DFT results

| formula | space group | case | theory | remark | surface energy γ [J/m2] |
|---|---|---|---|---|---|
| (121)-oriented ZnCuAgGeTe4 surface | I-4, no. 82 | - | r²SCAN+rVV10 | - | 0.48 |
| diopside (MgCaSi2O6) | - | (110) slab | DFT-r2SCAN | - | 1.06 |
| (131)-oriented intermetallic MoGa2 surface | Cmcm, no. 63 | - | r²SCAN+rVV10 | - | 2.09 |
| (100)-oriented intermetallic LuNiGa surface | Pnma, no. 62 | non-spin-polarized | DFT-r2SCAN | - | 1.63 |
| YNi3 | R-3m | (10-14) surface | DFT-r2SCAN | - | 1.88 |
| (11-20)-oriented ordered Al2CSe0.5S0.5 surface | R3m, no. 160 | - | DFT-r2SCAN | - | 1.06 |
| (10-11)-oriented ordered Zr0.75Ti0.25Fe2 surface | R3m, no. 160 | - | DFT-r2SCAN | - | 2.42 |
| (310)-oriented Mg2GeO4 surface | Fd-3m, no. 227 | - | DFT-r2SCAN | - | 2.00 |
| (211)-oriented intermetallic Hf2Ga surface | I4/mcm, no. 140 | - | DFT-r2SCAN | - | 1.95 |
| (10-11)-oriented CS2O3F2 surface | P3121, no. 152 | - | r²SCAN+D4 | - | 0.14 |
| magnesium molybdenum sulfide MgMo3S4 | P1, no. 1 | (010) slab | DFT-r2SCAN | may be polar | 0.64 |
| MnFeGa2 | P4/mmm | (110) surface | DFT-r2SCAN | - | 1.38 |
| titanium molybdenum silicide Ti3Mo2Si3 | Amm2, no. 38 | (101) slab | DFT-r2SCAN | - | 2.09 |
| calcium lanthanum sulfide CaLa2S4 | I-42d, no. 122 | (100) slab, alternative termination | DFT-r2SCAN | - | 0.74 |
| P4Se5 | Pna21 | (001) surface | r²SCAN+D4 | - | 0.16 |
| TiTa5C3 | C2/m | (10-1) surface | DFT-r2SCAN | - | 2.88 |
| (10-11)-oriented intermetallic Mn5Co6Ga surface | P-3m1, no. 164 | - | DFT-r2SCAN | - | 2.36 |
| Cu2BeI4 | I-42m | (101) surface | r²SCAN+rVV10 | - | 0.24 |
| (310)-oriented intermetallic K2AuBi surface | Cmcm, no. 63 | - | DFT-r2SCAN | - | 0.26 |
| thallium mercury tin selenide Tl2HgSnSe4 | I-42m, no. 121 | (110) slab | DFT-r2SCAN | may be polar | 0.50 |
| LiBi2Cl7 | P-1 | (10-1) surface | r²SCAN+rVV10 | - | 0.16 |
| PbSc3N2 | P63/mmc | (10-11) surface | r²SCAN+rVV10 | - | 1.63 |
| thallium manganese tin telluride Tl2MnSnTe4 | I-42m, no. 121 | (100) slab | r²SCAN+rVV10 | - | 0.32 |
| (10-3)-oriented Bi3SbS6 surface | P21/m, no. 11 | - | r²SCAN+rVV10 | - | 0.32 |